DFT results

When a neutral O vacancy (site 3 of 4) in BaThP2O8 (C2/c) (48-atom cell, from the pure elements) is calculated with r2SCAN (remark: doubtful: the cell isn't fully relaxed), the formation energy E_f is 5.0 eV.
We ran PBEsol on a neutral Zr vacancy (V_Zr) (site 1 of 2) in La4Zr3O12 (R-3) (38-atom simulation cell, with respect to the elemental phases) and found that its formation energy E_f is 16.1 eV.
We ran r2SCAN on a neutral Co antisite on the Zr site (Co_Zr) in ZrCo3Si2 (P6/mmm) (36-atom simulation cell, with respect to the elemental phases) and found that its formation energy E_f is 3.7 eV.
We ran PBEsol on a neutral Cl interstitial in Ca2NiTe4O10Cl2 (P-1) (38-atom cell, from the pure elements) and found that its formation energy E_f is 0.8 eV.
We ran BEEF-vdW on a neutral Rh vacancy (V_Rh) in Zr2RhNiCu2In2 (P-4m2) (32-atom simulation cell, with respect to the elemental phases) (remark: doubtful: it includes the strain energy of another functional's geometry) and found that its formation energy E_f is 1.5 eV.
When a neutral Cd vacancy (V_Cd) (next to 3 S and 1 Te) in Mg3Cd3S4Te2 (P3m1) (48-atom simulation cell, with respect to the elemental phases) is calculated with HSE06 (remark: doubtful: it includes the strain energy of another functional's geometry), the formation energy E_f is 3.6 eV.
When a neutral Mo-on-Ta antisite (next to 8 W) in Ta3W3Mo2 (P-1) (32-atom cell, from the pure elements) is calculated with HSE06 (remark: doubtful: it includes the strain energy of another functional's geometry), the formation energy E_f is 0.2 eV.
When a neutral O vacancy (site 2 of 3) in LiBa5Nb4O15 (R-3m) (25-atom cell, from the pure elements) is calculated with PBEsol, the formation energy E_f is 5.5 eV.
We ran r²SCAN+SOC on a neutral Ga antisite on the As site (Ga_As) (site 4 of 6) in In6GaPAs6 (Imm2) (28-atom simulation cell, with respect to the elemental phases) (remark: doubtful: it includes the strain energy of another functional's geometry) and found that its formation energy E_f is 2.0 eV.
We ran PET-MAD-S 1.6 (machine-learned potential) on a neutral H interstitial in Hf2NbAl (Cmcm) (32-atom cell, from the pure elements) and found that its formation energy E_f is -0.1 eV.
We ran HSE06 on a neutral O vacancy in BeO (Pm-3n) (48-atom cell, O-rich) and found that its formation energy E_f is 7.2 eV.
We ran r2SCAN on a neutral Ag vacancy (9-fold site) in Ca3Ag4Al7 (P-1) (28-atom cell, from the pure elements) and found that its formation energy E_f is 1.1 eV.